Simulation summary

When In<sub>2</sub>Rh<sub>2</sub>CaLi [P2<sub>1</sub>/m] is calculated with r²SCAN, the shear modulus is 16 GPa and the Young's modulus is 45 GPa.